{"formula": "Er-doped m-HfO2 (P21/c), 12.5 cat% Er, with 3.12% compensating O vacancies", "case": "stress-free, one quasi-random Hf28Er4O62 cell", "xc": "r2SCAN+rVV10", "remark": "not checked against measurements", "shortest edge of the pseudocubic cell [Å]": 5.138, "middle edge of the pseudocubic cell [Å]": 5.195, "longest edge of the pseudocubic cell [Å]": 5.295}